- GaCu2Rh5B2 (P4/mbm): r²SCAN V_zz(Cu) -0.75 ×10²¹ V/m², asymmetry parameter η of the Cu EFG tensor 0.41, abs(C_Q) for Cu 3.99 MHz, maximum copper nuclear quadrupole resonance (NQR) frequency 2.05 MHz, V_zz(Ga) 2.22 ×10²¹ V/m², asymmetry parameter η of the Ga EFG tensor 0.00
- VZr6Te2 (P-62m): r²SCAN V_zz(V) 0.58 ×10²¹ V/m², asymmetry parameter η of the V EFG tensor 0.00, abs(C_Q) for V 0.729 MHz, maximum vanadium nuclear quadrupole resonance (NQR) frequency 0.156 MHz, V_zz(Te) -4.67 ×10²¹ V/m², asymmetry parameter η of the Te EFG tensor 0.00
- InCuLa2 (P4/mmm): r²SCAN V_zz(La) -0.64 ×10²¹ V/m², asymmetry parameter η of the La EFG tensor 0.00, abs(C_Q) for La 3.18 MHz, maximum lanthanum nuclear quadrupole resonance (NQR) frequency 0.681 MHz, V_zz(Cu) 0.73 ×10²¹ V/m², asymmetry parameter η of the Cu EFG tensor 0.00
- Pa2Cs3Se5F2 (I4/mmm): r2SCAN+rVV10 V_zz(F) 1.83 ×10²¹ V/m², asymmetry parameter η of the F EFG tensor 0.00
- CuPtYGe2 (I-4m2): r²SCAN V_zz(Y) -0.35 ×10²¹ V/m², asymmetry parameter η of the Y EFG tensor 0.00, V_zz(Cu) 0.74 ×10²¹ V/m², asymmetry parameter η of the Cu EFG tensor 0.00, abs(C_Q) for Cu 3.96 MHz, maximum copper nuclear quadrupole resonance (NQR) frequency 1.98 MHz
- AlZn3Zr2 (Fmmm): r²SCAN V_zz(Al) 2.24 ×10²¹ V/m², asymmetry parameter η of the Al EFG tensor 0.01, abs(C_Q) for Al 7.94 MHz, maximum aluminum nuclear quadrupole resonance (NQR) frequency 2.38 MHz
- PuPtPbO6 (P-31c): r²SCAN V_zz(Pb) -12.2 ×10²¹ V/m², asymmetry parameter η of the Pb EFG tensor 0.00, V_zz(Pu) 16.7 ×10²¹ V/m², asymmetry parameter η of the Pu EFG tensor 0.00, V_zz(O) 10.2 ×10²¹ V/m², asymmetry parameter η of the O EFG tensor 0.75
- NaCr(CO3)(SO4) (P21): r2SCAN+U V_zz(Na) 1.26 ×10²¹ V/m², asymmetry parameter η of the Na EFG tensor 0.89, abs(C_Q) for Na 3.16 MHz, maximum sodium nuclear quadrupole resonance (NQR) frequency 1.78 MHz, V_zz(Cr) -2.75 ×10²¹ V/m², asymmetry parameter η of the Cr EFG tensor 0.50
- Bi3SnPd4Ba2 (P-4m2): r2SCAN+rVV10 V_zz(Ba) -1.65 ×10²¹ V/m², asymmetry parameter η of the Ba EFG tensor 0.36, abs(C_Q) for Ba 9.39 MHz, maximum barium nuclear quadrupole resonance (NQR) frequency 4.79 MHz, V_zz(Sn) -15.6 ×10²¹ V/m², asymmetry parameter η of the Sn EFG tensor 0.00
- Y2PSe (I41/amd): r²SCAN V_zz(Y) -3.70 ×10²¹ V/m², asymmetry parameter η of the Y EFG tensor 0.89, V_zz(P) -1.51 ×10²¹ V/m², asymmetry parameter η of the P EFG tensor 0.00, V_zz(Se) 2.96 ×10²¹ V/m², asymmetry parameter η of the Se EFG tensor 0.00
- Tl3Mn2SnCl9 (P-3m1): r2SCAN+U+rVV10 V_zz(Mn) 0.34 ×10²¹ V/m², asymmetry parameter η of the Mn EFG tensor 0.00, abs(C_Q) for Mn 2.74 MHz, maximum manganese nuclear quadrupole resonance (NQR) frequency 0.821 MHz, V_zz(Sn) -2.62 ×10²¹ V/m², asymmetry parameter η of the Sn EFG tensor 0.00
- Be2MgH6 (Ibam): r²SCAN V_zz(Mg) -0.13 ×10²¹ V/m², asymmetry parameter η of the Mg EFG tensor 0.07, abs(C_Q) for Mg 0.627 MHz, maximum magnesium nuclear quadrupole resonance (NQR) frequency 0.188 MHz, V_zz(Be) -0.22 ×10²¹ V/m², asymmetry parameter η of the Be EFG tensor 0.80